Compound & Space group & System & Functional & Remark & Result \\
\hline
an N vacancy near the interface of Si3N4 on the polar faces of GaN & - & 3.3 Å into the GaN from interface 2, the N face, (000-1), of GaN against Si3N4, at a site bonded to 4 Ga, Fermi level at the VBM of GaN, against N2 molecules & HISS & one site in one model; not checked against measurements & formation energy (q = +3) -1.38 eV; formation energy (q = +2) -0.33 eV; formation energy (q = +1) 0.71 eV; formation energy (q = 0) 4.11 eV; formation energy (q = -1) 7.59 eV \\
HfZrO4 & P-1 & Ta on Hf's site, an ordered alloy, in the growth that favours it most, with chemical potentials relative to the elements of -0.09 eV for Ta and -2.83 eV for Hf & r2SCAN with HSE06 band edges & not checked against measurements & formation energy (charge +1, Fermi level at VBM) -3.89 eV; formation energy (charge 0, Fermi level at VBM) 0.61 eV; formation energy (charge -1, Fermi level at VBM) 5.49 eV; formation energy (charge -3, Fermi level at VBM) 16.35 eV; defect formation energy with E_F halfway between the VBM and CBM -1.20 eV \\
F_O defect in a-In-Ga-Zn-O with a cation ratio of In:Ga:Zn = 2:1:2 & - & where the host O had one 1.90 Å bond to Ga and two bonds to In of 2.04 and 2.11 Å & DD-PBE0 & a learned potential made the glass; not checked against measurements; one site in one model & O-vacancy filling reaction energy vs. ½F2 (q_empty = 0, q_filled = +1, E_F at CBM, favorable below zero) -3.71 eV; O-vacancy filling reaction energy vs. ½F2 (q_empty = +2, q_filled = +1, E_F at CBM, favorable below zero) -4.14 eV \\
GeH4/α-cristobalite SiO2(101) with 4.9 Si–CH3 nm⁻² & - & adsorbed without dissociation, 0.61/nm² & HSE06-D3//r2SCAN+rVV10 & not checked against measurements & energy of adsorption, negative when adsorption is favorable -0.23 eV \\
amorphous mixed oxide of indium, gallium and zinc in the atomic proportions 4:2:3 & - & O atom (bonded to 1 In, 1 Ga and 2 Zn at 1.92 to 2.37 Å), pristine, quenched model 4 & r2SCAN with semicore states & such values missed their lab check; a learned potential made the glass & ¹⁷O QCC (C_Q) -2.17 MHz \\
gaseous AsEt & - & - & PBE0-D3(BJ) & - & r(As-C) between the central atom and the ligand 1.969 Å; intrinsic atomic orbital partial charge on the central arsenic 0.13 e; net Bader charge on the As center 0.26 e \\
NbN & P-6m2 & H trapped at a vacancy of N & r²SCAN & not checked against measurements & base-10 logarithm of the number of vacancies per host atom needed to bind half of the hydrogen atoms at 100 °C -8.9; base-10 logarithm of the number of vacancies per host atom needed to bind half of the hydrogen atoms at 400 °C -5.2; base-10 logarithm of the number of vacancies per host atom needed to bind half of the hydrogen atoms at 800 °C -3.6 \\
rupture of the Si–Ge linkage of Si(GeH3)(OH)2-GeH3 (a molecular model of SiGe) on attack by HF together with HCl in water & - & microsolvated by 3 additional H2O, c(preassociated etchant) = 1 mol/L, associative path & LC-ωPBE-D3(BJ)/SMD//B3LYP-D4 & this method missed its lab check; ωB97M-V's barriers for Ge and SiGe are far above those from measured etch rates & Gibbs energy of activation at 25 °C taken as the largest increase from the reactants or any preceding minimum 93.9 kJ mol⁻¹; log₁₀(k_TST/s⁻¹) per bond (25 °C, [preassociated etchant] = 1 M) -3.7 \\
InGaZnO4 (amorphous) & - & O atom (bonded to 2 In and 2 Ga at 1.82 to 2.61 Å), pristine, quenched model 7 & r2SCAN with semicore states & such values missed their lab check; a learned potential made the glass & ¹⁷O QCC (C_Q) 3.34 MHz \\
rutile SnO2 & P42/mnm & interstitial Ti & G0W0 from r2SCAN + r2SCAN relaxation energies & a lower state may be missing; less sure for a partly filled d or f shell; an unsure finite-size correction; the host's gap may be too narrow; a doubtful quasiparticle; not converged with the cell's size; not checked against measurements & (3+/4+) level relative to the valence band maximum 2.22 eV \\
amorphous mixed oxide of indium, gallium and zinc in the atomic proportions 4:1:1 & - & Zn atom (bonded to 4 O; 2.77 Å from the defect) at interstitial H (charge -1; as H on metal; nearest metals In at 1.8 Å, Zn at 2.1 Å, In at 2.6 Å, Zn at 2.8 Å and In at 3.0 Å) & LAK on r2SCAN geometries & such values missed their lab check; a learned potential made the glass; usually not the lowest form at this charge & ⁶⁷Zn NMR quadrupolar coupling parameter C_Q 18.2 MHz \\
rearranged form of fluorinated rutile TiO2(110), with terminal F and bridging F, after replacing 0.9 O per nm² by 2 F each & - & reaction O(surface) + 2 HF(g) → 2 F(surface) + H2O(g), 1.15 nm² supercell & rev-vdW-DF2//r2SCAN+rVV10 & not checked against measurements; sensitive to the slab's thickness & cumulative average reaction energy up to this coverage, starting from zero -0.99 eV \\
wurtzite GaN & - & Ge incorporated on the Ga sublattice paired with a vacancy on the Ga sublattice (Ge_Ga–V_Ga), lowest-energy configuration for each charge state & HSE06 & not checked against measurements & (-1/-2) charge transition level above the VBM at -1.5% hydrostatic volume change 1.912 eV; (-1/-2) charge transition level above the VBM at +1.5% hydrostatic volume change 1.882 eV; (-1/-2) charge transition level above the VBM at -2% biaxial strain in the (001) plane 1.796 eV; (-1/-2) charge transition level above the VBM at +2% biaxial strain in the (001) plane 1.821 eV; CTL (-1/-2) from the valence band edge at -1% strain, [100] uniaxial loading, most favourable orientation 1.846 eV; CTL (-1/-2) from the valence band edge at +1% strain, [100] uniaxial loading, most favourable orientation 1.874 eV \\
amorphous HfO2 with 6.7 OH per nm² & - & reaction [C5H9O2]* + HfCp(NMe2)3 → NMe2* + [C5H9O2]Hf(C5H5)(NMe2)2* (HfCp(NMe2)3 = (cyclopentadienyl)tris(dimethylamido)hafnium) at a full inhibitor layer of pivalic acid (bound by tBuCOOH + OH* → C5H9O2* + H2O; 3.3 per nm²), 1.19 nm² cell & ωB97M-V//r2SCAN+rVV10 & not checked against measurements; from a constrained structure, not a true saddle; one patch of a glass that a learned potential made & transition-state energy relative to the separated reactants 1.78 eV; reaction barrier from the adsorbed state 2.54 eV \\
gaseous Rh(EtCp)(CO)2 & - & name: dicarbonyl(ethylcyclopentadienyl)rhodium & B2GP-PLYP-D3(BJ)//ωB97X-D3(BJ) & not checked against measurements & first vertical ionization energy 7.49 eV; adiabatic ionisation energy 7.31 eV; EA_ad 0.60 eV; vertical detachment energy of the anion 1.40 eV \\
Si-O hydrolysis step in acidic wet etching of SiO2 (modeled by the Si(OH)3-OSi(OH)3 cluster) with aqueous H3O⁺ & - & 2 added explicit waters, c(etchant) = 1 mol/L, along the associative path & PBE0-D3(BJ)/SMD//B3LYP-D4 & this method missed its lab check; the change with temperature is unreliable; probably too high, as the hydronium must stay beside the bond & log10 of the pseudo-first-order Eyring rate constant per bond in s⁻¹ at 80 °C and 1 mol/L etchant -1.2; log10 of the pseudo-first-order Eyring rate constant per bond in s⁻¹ at 160 °C and 1 mol/L etchant -0.3 \\
one S atom filling a monovacancy 3.0 Å beneath the Ru(10-10) surface & - & - & BEEF-vdW on rescaled rev-vdW-DF2 geometries & the same calculation in rev-vdW-DF2 missed its lab check on pure metals & substitution energy of S for Ru (S referenced to gas-phase H2S minus H2, Ru to solid Ru) 2.00 eV; impurity segregation energy, E(this site) − E(same site type 4.6 Å deep) -0.04 eV \\
alpha-AlF3 & - & Ru incorporated on the Al sublattice (Ru_Al) & DD-RSH-CAM & less sure for a partly filled d or f shell; the host's gap may be too wide & (+/2+) level relative to the valence band maximum 3.67 eV; (+/2+) level's depth below the conduction band minimum 11.85 eV; (0/+) level relative to the valence band maximum 6.39 eV; (0/+) level's depth below the conduction band minimum 9.13 eV; (-/0) level relative to the valence band maximum 9.92 eV; (-/0) level's depth below the conduction band minimum 5.60 eV \\
the gas-phase reaction SiH3(NSi2H6) + H2O → SiH3(OH) + disilazane & - & NSi2H6: disilylamido & PBE0-D3(BJ) & not checked against measurements & molar enthalpy of reaction, Δ_rH_m, at 298 K -19.7 kJ mol⁻¹; molar reaction entropy Δ_rS_m at 298 K and 1 bar 23 J/(mol K) \\
ruthenium–tungsten neutral-atom pair in isolation & - & lowest state identified, atoms colliding head-on, vs. initial relative kinetic energy & scalar-relativistic MP2 & not checked against measurements; lacks spin-orbit coupling, which matters here; less sure, as one determinant describes the pair poorly & r_min at 100 eV 1.144 Å \\
wurtzite ZnO & - & Mo incorporated on the Zn sublattice (Mo_Zn), charge state +4, free-carrier scattering neglected, defect concentration 1 × 10²⁰ cm⁻³, directionally averaged & HSE06 (partly with r2SCAN force constants) + T-matrix and Boltzmann transport & the same calculation in r2SCAN missed its lab check on dopants that give free carriers; the defect's scattering is probably a little low; the change in the bonds probably reaches beyond the atoms calculated; rough, as an atom is too loosely held to be harmonic & lattice thermal conductivity at room temperature with defect scattering from force-constant changes only 18.9 W m⁻¹ K⁻¹ \\
reaction Sc(Me-amd)Cp2(g) + 3 Al(C2H5)3(g) → Al3Sc(s) + 12/5 CpH(g) + 9 C2H4(g) + 2 HCN(g) + 29/5 H2(g) & - & Me-amd: N,N'-dimethylacetamidinate & rev-vdW-DF2 & this method missed its lab check, putting depositions too far uphill & electronic contribution to the reaction energy 14.43 eV; reaction free energy at 200 °C with each gas at 1 bar 3.02 eV; reaction free energy at 300 °C with each gas at 1 bar 1.02 eV; reaction free energy at 400 °C with each gas at 1 bar -0.96 eV \\
bare Cu(111) slab & - & C atom (bonded to 2 C and S) of intact adsorbed PhSH, adsorbed at a surface density of 1.14 × 10¹⁴ per cm² & RPBE ΔSCF on r2SCAN+rVV10 geometries & not checked against measurements & core-level C 1s binding-energy shift (relative to C bonded to 2 C and S in gaseous PhSH, after adding the adsorbate-free surface's work function) -1.25 eV \\
gas-phase Cl-loss channel [AsClBr2]⁺ → [AsBr2]⁺ + Cl & - & - & ωB97M-V//ωB97X-D3(BJ) & not checked against measurements & dissociation energy at 0 K 1.56 eV \\